Calculations on WMoS4 (space group P-6m2) with LDA+SOC yield a lowest optical phonon at the zone centre (negative if imaginary) of 31.83 cm⁻¹. Calculations on Mg4S3SnTe2 (space group I4mm) with TPSS (remark: doubtful: it includes the strain energy of another functional's geometry) yield a formation energy of -1.00 eV/atom. With GGA-PBE, we obtain for SbVAs2Cl2 (space group P-6m2) a largest spin moment on one atom of 0.675 μB. Calculations on Sr2InNbO6 (space group Amm2) with SevenNet-0 (machine-learned potential) yield a formation energy of -2.53 eV/atom. Calculations on Cd3SSeTe (space group P3m1) with SevenNet-0 (machine-learned potential) yield an elastic constant C44 of 10.22 GPa, a Poisson's ratio (Hill average) of 0.369, a longitudinal speed of sound in a polycrystal of 3.278 km/s, a transverse speed of sound in a polycrystal of 1.492 km/s and an elastic Debye temperature of 160.0 K. Calculations on MgO6Zn5 (space group Cm) (-2.25% biaxial strain in the (001) plane) with GGA-PBE yield an electron effective mass of 0.19 m_e. With PET-OMAD-S (machine-learned potential), we obtain for PdPtSe2Te2 (space group Pm) a formation energy of -0.36 eV/atom. Calculations on GaIn3S2Se2 (space group P3m1) (-4.5% biaxial strain in the (0001) plane) with PBE+D3(BJ) yield a lattice constant a of 3.710 Å, a lattice constant c of 16.72 Å, a density of 5.299 g/cm³, a mean distance to the nearest neighbour of 2.513 Å, a shortest distance from Se to its first shell of neighbours of 2.460 Å and a longest distance from Se to its first shell of neighbours of 2.596 Å.